Task: estimate the PBE+U result for Au2VO3 (space group No. 15).
Answer: enthalpy of formation -1.27 eV atom⁻¹

Q: What does WC give for NaBiHf2O6 (space group No. 123)?
A: The enthalpy of formation is -2.73 eV atom⁻¹.

Task: estimate the MACE-MPA-0+D3(BJ) (machine-learned potential) result for InScO3 (space group No. 155).
Answer: enthalpy of formation -2.76 eV atom⁻¹

Q: What does GGA-PBE give for Mg3F2Br4 (space group No. 139)?
A: The enthalpy of formation is -2.08 eV atom⁻¹.

Task: estimate the GGA-PBEsol result for ramsdellite MnO2.
Answer: enthalpy of formation -1.78 eV atom⁻¹
Experimentally, MnO2 (Pnma) has a formation enthalpy of -520.1 kJ/mol (orthorhombic, 298 K).

Task: estimate the MACE-MPA-0 (machine-learned potential) result for MgZn2S3 (space group Imm2).
Answer: enthalpy of formation -1.01 eV atom⁻¹

Q: What does optB88-vdW give for ZrSiN2O (space group No. 9) (remark: doubtful: it includes the strain energy of another functional's geometry)?
A: The enthalpy of formation is -2.04 eV atom⁻¹.

Task: estimate the GGA-PBEsol result for Pb3HfZr2O9 (space group No. 65).
Answer: enthalpy of formation -2.56 eV atom⁻¹

Q: What does MACE-MPA-0 (machine-learned potential) give for Ag3In4 (space group No. 139)?
A: The enthalpy of formation is 0.01 eV atom⁻¹.

Q: What does PET-OMat-S (machine-learned potential) give for TaTiSi2 (space group No. 26)?
A: The enthalpy of formation is -0.62 eV atom⁻¹.

Task: estimate the PET-OMAD-S+D3(BJ) (machine-learned potential) result for WMoS2Te2 (space group No. 187).
Answer: enthalpy of formation -0.51 eV atom⁻¹

Task: estimate the MACE-MPA-0 (machine-learned potential) result for PbSnZr2O6 (space group No. 123).
Answer: enthalpy of formation -2.48 eV atom⁻¹